First-principles data

Formula; Space group; Method; VBM depth below vacuum [eV]
Cr1 F6 In1(01-12) surface; R-3, No. 148; DFT (r2SCAN); 7.7
B3 N6 Na1 Ra4(1 0 0) surface; Im-3m, No. 229; DFT (r2SCAN); 1.4